Calculated properties

With DFT (PBE), we obtain for trigonal HgZn$_{3}$S$_{4}$ (space group P3m1) a formation energy per atom of -0.6 eV/atom. With rVV10, we obtain for tetragonal PbGeO$_{2}$ (space group P4/nmm) a formation energy per atom of -1.2 eV/atom. Calculations on rhombohedral Hg$_{5}$STe$_{4}$ (space group R3m) with PET-MAD-S 1.6 (machine-learned potential) yield a formation energy per atom of -0.2 eV/atom. With PET-OMat-S (machine-learned potential), we obtain for HfGeSi4N8 (space group I-4) a formation energy per atom of -0.9 eV/atom.